crystal & space group & system & functional & result \\
\hline
Pb2CuF6 & Cmce & - & r²SCAN & spin polarisation of a current along its best direction 0.0 %; largest altermagnetic splitting 0.00 eV; mean altermagnetic splitting 0.000 eV; lead of the best altermagnetic order over the best other -20.4 meV per magnetic atom \\
TeSe2 & P-3m1 & - & r²SCAN+rVV10 & volume 27.4 Å³ per atom \\
Ti3O & R-3m & - & PBEsol & formation energy -1.37 eV per atom \\
CsCaBi & P-62m & - & HSE06 & calculated band gap 0.00 eV \\
BaSr2Bi2 & P-3m1 & - & r²SCAN & formation energy -1.14 eV per atom \\
Ba2PtOsN2 & P-3m1 & - & r²SCAN+rVV10 & density 7.30 g/cm³; energy above competing phases 113 meV/atom; cohesive energy 5.40 eV/atom \\
LuIrSe3 & Pnma & - & r²SCAN & volume 20.9 Å³ per atom \\
YPd6Tl & Fm-3m & - & r²SCAN & shear modulus 44 GPa; Young's modulus 121 GPa \\
WBO3 & R-3c & face: (1 0 4) & a search for surface states (r²SCAN) & calculated part of the gap that surface states fill 0.53 eV; calculated reach of filled surface states into the gap 0.00 eV; calculated reach of empty surface states into the gap 0.53 eV \\
Cs2LiCrI6 & P-3m1 & - & r²SCAN+rVV10 & formation energy -1.28 eV per atom \\
NbFeGe & Pnma & - & r²SCAN & volume 14.8 Å³ per atom \\
Mg2ZnAs2 & Cmc2_1 & - & PBE & volume 20.3 Å³ per atom \\
NaMoSi2O6 & C2/c & - & HSE06 & volume 11.2 Å³ per atom \\
AcMn2GeN & Cmcm & - & r²SCAN & volume 17.8 Å³ per atom \\
Cs2RbP7 & Cm & - & r²SCAN+rVV10 & density 2.84 g/cm³; cohesive energy 3.21 eV/atom \\
NaNi2AlO6 & P-31m & - & r²SCAN+rVV10 & magnetic moment 0.00 μB per atom \\